orthorhombic N₂SiZn (010) (Pna2₁, #33), 9.5 Å thick film by HSE06 -> calculated smallest direct gap 3.999 eV